r2SCAN gives a Zn atom (bonded to 4 O; 3.81 Å from the defect) at an O vacancy holding one H (charge +1; as H on metal; the missing O was bonded to 1 Ga and 3 Zn; nearest metals Ga at 1.8 Å, Zn at 2.3 Å, Zn at 2.4 Å, Zn at 2.5 Å and Zn at 3.6 Å) in amorphous gallium-zinc oxide (1:2 Ga:Zn) (remark: such values missed their lab check; a learned potential made the glass) a quadrupole coupling C_Q of ⁶⁷Zn of 15.7 MHz and a field-gradient asymmetry η of 0.35.
LAK on r²SCAN geometries gives a Zn atom (bonded to 4 O; 3.75 Å from the defect) at an O vacancy (charge 0; the missing O was bonded to 4 Zn; nearest metals Zn at 1.3 Å, Zn at 1.7 Å, Zn at 1.8 Å, Zn at 2.9 Å and Zn at 3.5 Å) in amorphous Ga-Zn oxide (Ga:Zn = 1:5) (remark: such values missed their lab check; a learned potential made the glass; the sign means little, as η is near 1) a quadrupole coupling C_Q of ⁶⁷Zn of 20.5 MHz.
HSE06 on r²SCAN geometries predicts that a Zn atom (bonded to 4 O at 1.92 to 2.08 Å) in amorphous gallium-zinc oxide (1:1 Ga:Zn) (no defects, quench #4) (remark: such values missed their lab check; a learned potential made the glass) has a quadrupole coupling C_Q of ⁶⁷Zn of 23.4 MHz.
HSE06 on r²SCAN geometries predicts that a Zn atom (bonded to 4 O at 1.93 to 2.13 Å) in amorphous indium-zinc oxide (1:2 In:Zn) (no defects, quench #5) (remark: such values missed their lab check; a learned potential made the glass) has a quadrupole coupling C_Q of ⁶⁷Zn of 25.3 MHz.
r2SCAN predicts that a Zn atom (bonded to 3 O; 3.68 Å from the defect) at an O vacancy holding one H (charge -1; as H on metal; the missing O was bonded to 3 In and 1 Zn; nearest metals In at 2.0 Å, In at 2.1 Å, Zn at 2.4 Å, Zn at 3.2 Å and Zn at 3.2 Å) in amorphous In-Ga-Zn-O (In:Ga:Zn = 2:1:3) (remark: such values missed their lab check; a learned potential made the glass; it may ionize in a larger cell; metals trap two of the electrons, and in HSE06 such forms are almost never as stable as charge +1; includes a lasting rearrangement of the glass) has a quadrupole coupling C_Q of ⁶⁷Zn of -17.6 MHz and a field-gradient asymmetry η of 0.76.
r2SCAN gives a Zn atom (bonded to 4 O; 3.19 Å from the defect) at an O vacancy holding one H (charge +1; as H on metal; the missing O was bonded to 2 In and 2 Zn; nearest metals Zn at 1.9 Å, Zn at 2.2 Å, In at 2.4 Å, In at 2.4 Å and Zn at 3.1 Å) in amorphous In-Zn oxide (In:Zn = 1:3) (remark: such values missed their lab check; a learned potential made the glass) a quadrupole coupling C_Q of ⁶⁷Zn of 22.3 MHz and a field-gradient asymmetry η of 0.41.
LAK on r²SCAN geometries gives a Zn atom (bonded to 5 O; 4.00 Å from the defect) at an O vacancy (charge 0; the missing O was bonded to 2 Ga and 2 Zn; nearest metals Ga at 1.3 Å, Zn at 1.8 Å, Zn at 2.0 Å, Ga at 2.4 Å and Ga at 3.2 Å) in amorphous In-Ga-Zn-O (In:Ga:Zn = 1:2:1) (remark: such values missed their lab check; a learned potential made the glass; includes a lasting rearrangement of the glass) a quadrupole coupling C_Q of ⁶⁷Zn of 8.0 MHz.
HSE06 on r²SCAN geometries predicts that a Zn atom (bonded to 4 O; 2.85 Å from the defect) at interstitial H (charge +1; as a hydroxyl; nearest metals Zn at 2.4 Å, Zn at 2.4 Å, Zn at 2.6 Å, Ga at 2.8 Å and Zn at 2.8 Å) in amorphous In-Ga-Zn-O (In:Ga:Zn = 1:3:6) (remark: such values missed their lab check; a learned potential made the glass; includes a lasting rearrangement of the glass; the sign means little, as η is near 1) has a quadrupole coupling C_Q of ⁶⁷Zn of -31.5 MHz.
LAK on r²SCAN geometries predicts that a Zn atom (bonded to 4 O and 1 H; to 4 O without the defect; 1.89 Å from the defect) at an O vacancy with one H 3.5 Å away (charge -1; as H on metal; the missing O was bonded to 1 In and 3 Zn; the metals nearest to the vacant site are In at 1.6 Å, Zn at 1.9 Å, Zn at 2.6 Å, Zn at 2.6 Å and Zn at 3.0 Å) in amorphous indium-zinc oxide (1:5 In:Zn) (remark: such values missed their lab check; a learned potential made the glass; metals trap two of the electrons, and in HSE06 such forms are almost never as stable as charge +1; includes a lasting rearrangement of the glass) has a quadrupole coupling C_Q of ⁶⁷Zn of 14.5 MHz.